Compound & Case & Method & Remark & Thermodynamic threshold (T = 0 K) [eV] \\
\hline
gas-phase dissociative electron attachment e⁻ + VO(OEt)3 → V(OEt)3⁻ + O & - & ωB97M-V//ωB97X-D3(BJ) & not checked against measurements & 4.94 \\
the gas-phase dissociative electron attachment e⁻ + BMe2(tBu) → BMe(tBu)⁻ + CH3 & - & r2SCAN-D4//ωB97X-D3(BJ) & not checked against measurements & 4.14 \\
gas-phase dissociative electron attachment e⁻ + WCl5(NMe3) → WCl5⁻ + NMe3 & - & B2GP-PLYP-D3(BJ)//ωB97X-D3(BJ) & not checked against measurements & -2.05 \\
the gas-phase ion-pair formation e⁻ + Mo(CO)(NH3) → Mo(NH3)⁻ (as loosely held pieces) + CO⁺ + e⁻ & - & CCSD(T)//ωB97X-D3(BJ) & not checked against measurements & 14.61 \\
gas-phase e⁻ + SnF(hmds) → [SnF]⁺ + hmds + 2 e⁻ (dissociative electron-impact ionization) & hmds: bis(trimethylsilyl)amido & ωB97M-V//ωB97X-D3(BJ) & not checked against measurements & 10.80 \\
the gas-phase ion-pair formation e⁻ + Co(EtCp)(OH) → Co(OH)⁺ + EtCp⁻ + e⁻ & - & PBE0-D3(BJ)//ωB97X-D3(BJ) & not checked against measurements & 9.77 \\
gas-phase ion-pair formation e⁻ + Te(NH2)(NEt2) → Te(NEt2)⁺ + NH2⁻ + e⁻ & - & PBE0-D3(BJ)//ωB97X-D3(BJ) & not checked against measurements; a ground state's spin is unsure & 8.83 \\
the gas-phase dissociative ionization e⁻ + YCl2(OtBu) → YCl2 + OtBu⁺ (rearranged) + 2 e⁻ & - & ωB97M-V//ωB97X-D3(BJ) & not checked against measurements & 11.02 \\
the gas-phase ion-pair formation e⁻ + NiH(dmamp) → Ni(dmamp)⁺ + H⁻ + e⁻ & dmamp: 1-dimethylamino-2-methyl-2-propoxo & B2GP-PLYP-D3(BJ)//ωB97X-D3(BJ) & not checked against measurements & 8.61 \\
gas-phase dissociative electron attachment e⁻ + Sn(hmds)(OH) → Sn(OH) + hmds⁻ & hmds: bis(trimethylsilyl)amido & B2GP-PLYP-D3(BJ)//ωB97X-D3(BJ) & not checked against measurements & 1.09 \\
the gas-phase dissociative ionization e⁻ + YCl2(OtBu) → YCl(OtBu) + Cl⁺ + 2 e⁻ & - & CCSD(T)//ωB97X-D3(BJ) & not checked against measurements & 18.20 \\
loss of neutral TaCl4 on electron ionization of gaseous TaCl4(NiPr2) to leave a rearranged NiPr2⁺ cation and 2 free electrons & - & r2SCAN-D4//ωB97X-D3(BJ) & not checked against measurements & 7.88 \\
gas-phase dissociative electron attachment e⁻ + Sc(OH)(OiPr)2 → Sc(OH)(OiPr)⁻ + OiPr & - & ωB97M-V//ωB97X-D3(BJ) & not checked against measurements & 4.28 \\
gas-phase dissociative ionization e⁻ + GaMe(Me-amd) → GaMe⁺ + Me-amd + 2 e⁻ & Me-amd: N,N'-dimethylacetamidinato & CCSD(T)//ωB97X-D3(BJ) & not checked against measurements & 10.21 \\
gas-phase dissociative electron attachment e⁻ + In(MeCp)Me → In(MeCp) + CH3⁻ & - & CCSD(T)//ωB97X-D3(BJ) & not checked against measurements & 0.13 \\
gas-phase dissociative ionization e⁻ + LaCl2(SMe) → LaCl2 + SMe⁺ (rearranged) + 2 e⁻ & - & CCSD(T)//ωB97X-D3(BJ) & not checked against measurements & 11.61 \\